Calculated properties

[PBE0-D3(BJ)//ωB97X-D3(BJ)] gaseous BiMe2, name: dimethylbismuth: AIE = 7.16 eV
[RPBE//rev-vdW-DF2] the reaction SiH* → H* + Si* on Rh(111) precovered with 7.0 SiCl per nm², 1.01 nm² cell (remark: the barrier may be too high, as the path starts above the reactants' lowest state; the layer rearranges into a higher form than its reference, and a lower one may exist): activation energy from the adsorbed reactant = 1.05 eV, Ea,rev (from separately adsorbed products) = 0.84 eV
[r²SCAN on HSE06 geometries] diamond cubic Si (Fd3̄m), substitutional Pd, charge +1, spin 1/2, about C3v symmetry, nucleus: Si with 4 Si at 2.35 to 2.36 Å, 5.85 Å from the atom with the most spin, mean of 3 alike: Voronoi spin population of the atom = 0.013 electrons
[PBEsol + Boltzmann transport] Heusler SnNi₂Mg (remark: the same calculation in r2SCAN missed its lab check): electron mean free path at 295 K, ρλ/ρph = 10.0 nm, current-weighted electron mean free path at 295 K = 13.7 nm
[RPBE] F monomer on W(110) (remark: the same calculation in r2SCAN+rVV10 missed its lab check on barriers): adatom migration barrier for hopping in the most favourable direction = 0.165 eV, hopping diffusion barrier along the second easiest direction = 0.165 eV
[HSE06 on r²SCAN geometries] amorphous 1:4:1 indium-gallium-zinc oxide, O atom (bonded to 1 In and 2 Ga; 3.15 Å from the defect) at an O vacancy (charge +2; the missing O was bonded to 1 In and 2 Ga; nearest metals Ga at 1.7 Å, Ga at 2.1 Å, In at 2.8 Å, Zn at 3.0 Å and Ga at 3.4 Å) (remark: such values missed their lab check; a learned potential made the glass): ¹⁷O C_Q = 6.33 MHz
[B2GP-PLYP-D3(BJ)//ωB97X-D3(BJ)] the gas-phase dissociative electron attachment e⁻ + BH2Me → BHMe + H⁻ (remark: not checked against measurements): reaction threshold energy from thermochemistry at 0 K = 3.85 eV
[r²SCAN+rVV10] free-standing porous graphene (one hexagon of six atoms removed, all 6 edge atoms singly H-terminated) with one CO molecule on it, TS geometry for crossing the membrane: distance dCM along the surface normal from the sheet's mid-plane to the centre of mass = 0.02 Å, in-plane c.m. offset from the middle of the defect = 0.07 Å, acute angle between the line from the molecule's O to its C and the sheet's normal = 28 degrees, QTAIM charge of the molecule = -0.03 e, shortest C(molecule)–H(sheet) distance = 2.10 Å, shortest O(molecule)–H(sheet) distance = 2.02 Å
[PBE0-D3(BJ)//ωB97X-D3(BJ)] gas-phase ion-pair formation e⁻ + AlCl3(PMe3) → AlCl3⁻ + PMe3⁺ + e⁻ (remark: not checked against measurements): reaction threshold energy from thermochemistry at 0 K = 7.83 eV
[ωB97M-V//ωB97X-D3(BJ)] reactant-side complex in the vapor-phase MoOF₄ + B(OH)(OSiH₃)₂ reaction producing Mo(OB(OSiH₃)₂)(OH)F₄, singlet; second reactant: a molecular model of boron's hydroxyl; surface modeled: silica (remark: not checked against measurements): enthalpy change from the free reactants at 298 K = -59.4 kJ/mol
[PBEsol on r²SCAN geometries] Ti (P6₃/mmc), Li substituting for Ti at the I2 intrinsic stacking fault on (0001) (remark: not checked against measurements): E_seg at the site nearest the fault plane, negative for binding = -0.087 eV
[DFT (PBEsol)] pseudomorphic Pt on V(110) (remark: the same calculation in r2SCAN+rVV10 missed its lab check on wetting): energy change per atom on transferring metal from its unstrained bulk to monolayer 1 (negative when it wets) = -1.01 eV, layer 2 addition energy per atom, relative to the equilibrium bulk metal = 0.28 eV, layer 3 addition energy per atom, relative to the equilibrium bulk metal = 0.35 eV, areal energy cost of depositing the first monolayer from the bulk metal (negative if favorable) = -2.62 J m-2, energy change per atom on swapping the first monolayer with the substrate's outermost layer = 0.70 eV
[B2GP-PLYP-D3(BJ)//ωB97X-D3(BJ)] the gas-phase dissociative electron attachment e⁻ + GeH(NH2)3 → Ge(NH2)3⁻ + H (remark: not checked against measurements): reaction threshold energy from thermochemistry at 0 K = 1.91 eV
[LC-ωPBE] Ge dangling bond back-bonded to three Ge atoms near the GeO₂/Ge(001) interface (model 2), 0.2 Å into the Ge from interface 2, total charge 0, reaction: Ge• + H2 → Ge-H + H (remark: one path at one site in one model; the released atom ends up bonded, not free; not checked against measurements): EIS − E(DB⁰) − E(H₂, gas) = 0.16 eV, energy at the top of the minimum-energy path relative to the unreacted neutral dangling bond and isolated H₂ = 1.40 eV, EFS relative to neutral DB + H₂(g) = -0.12 eV, reaction energy ΔEr with non-interacting reactants and non-interacting products = 1.18 eV
[PBE0-D3(BJ)] gas-phase reaction Al(C2H5)2(CH3) → Al(C2H5)2 + CH3 (remark: not checked against measurements): enthalpy of reaction at 298 K = 330.4 kJ/mol, entropy of reaction at 298 K and 1 bar = 143 J/(mol K)
[HSE06 on r²SCAN+rVV10 geometries] polar Pca2₁ phase of ZrO₂ with 3.12 cat.% Sr and compensating vacancies on 1.56% of O sites, (001) thin film, in-plane biaxial strain -2%, one Zr₃₁SrO₆₃ quasirandom supercell, homogeneous ferroelectric switching along the Pbcm path in which O²⁻ penetrates the cation planes: calculated energy band gap (at the transition state) = 4.8 eV
[HSE06-D3(BJ)//r²SCAN+rVV10] H-passivated GaN(0001), reaction H* → H(g) (desorption of a radical) at a surface Ga atom, H coverage of 3/4 monolayer, surface supercell of 1.05 nm² (remark: not checked against measurements): desorption energy (E_des) = 3.58 eV
[r²SCAN+rVV10//rev-vdW-DF2] H abstraction from adsorbed AlH₃(N(CH₃)₃), giving AlH₂(N(CH₃)₃)* + H*, on Ni(111) (remark: this method puts whole depositions too far uphill): reaction energy for separately adsorbed reactants and products = -0.17 eV
[rev-vdW-DF2] Al(CH₃)* on Pt(111), supercell area of 1.29 nm²: work function for an areal density of 0.8 adsorbates per nm² = 5.50 eV, average Bader charge per adsorbate at a coverage of 0.8 nm⁻² = 1.44 e, work function for an areal density of 3.1 adsorbates per nm² = 4.80 eV, average Bader charge per adsorbate at a coverage of 3.1 nm⁻² = 1.41 e, work function for an areal density of 4.7 adsorbates per nm² = 4.56 eV, average Bader charge per adsorbate at a coverage of 4.7 nm⁻² = 1.40 e
[rev-vdW-DF2] gaseous Ti(C5Me5)(C7H15N2)(Me)2 (C7H15N2 has SMILES CCN=C[N-]C(C)(C)C), from the crystal with space group P21/c, 4 formula units per primitive cell, hypothetical packing copied from the Zr analogue, an ordered model of a disordered crystal: molecular dipole moment = 2.09 D, average Ti–N bond length = 2.178 Å, average Ti–C bond length = 2.325 Å
[HSE06 hybrid DFT] monoclinic HfO₂, complex of a N dopant on an O site and a Mg dopant on a Hf site, energetically preferred configuration in each charge state (remark: the supercell may bias an open shell's anisotropy; not checked against measurements): lowest eigenvalue of the elastic dipole tensor in charge state +2, with the Fermi level at the VBM (positive for lattice expansion) = 3.0 eV, intermediate principal value of the elastic dipole tensor (positive = expansive) for charge state +2, Fermi level at the VBM = 9.1 eV, largest elastic dipole eigenvalue at charge +2, Fermi energy at the valence-band maximum (positive if the lattice expands) = 11.1 eV
[r²SCAN+rVV10] TiN(111) surface with a full O monolayer at bulk-continuation N sites, one in three O present as O-H, dicarbonyl(cyclopentadienyl)(ethyl)ruthenium adsorbed, surface cell area 0.93 nm²: change in the surface-normal dipole moment per cell on adsorption, positive if its positive end is on the vacuum side = 0.25 e Å, ΔWF upon adsorption = -0.49 eV, zero-point energy correction to the adsorption energy = 0.04 eV, ΔS_ads (harmonic, 250 °C, 1 bar) = -197 J/(mol K)
[DFT (PBEsol)] Al₃Pt₂ (P3̄m1), Pt randomly substituted for Al, Al-site fraction 10%, overall site fraction 6.0/100: typical nearest-neighbour Pt–Pt separation = 2.79 Å, typical interatomic distance from platinum to the closest aluminum atom = 2.49 Å, typical nearest-neighbour Al–Al separation = 2.89 Å
[ωB97M-V/C-PCM//B3LYP-D4 with no outer waters] F⁻ binding to [TiF₃(H₂O)₃]⁺ in water (giving [TiF₄(H₂O)₂] + H₂O) (remark: the same calculation in ωB97M-V/SMD missed its lab check): log10 of the stability constant at 25 °C = 29.4